{"compound": "Al₂O₃ (amorphous, 7.2 surface OH per nm²)", "system": "surface Al atom (bonded to 5 O, and to S of the adsorbate; 2.0 Å below the adsorbate-free surface's top heavy atom) beside intact adsorbed EtSH, coverage 0.90 per nm²", "method": "r²SCAN+rVV10", "remark": "one small patch, and a learned potential made the glass; the surface is metastable, as it has a lower form", "smallest bonded Al–O distance [Å]": 1.83, "maximum bond distance r_max(Al–O) [Å]": 2.04, "bond length between surface Al and adsorbate S [Å]": 2.56}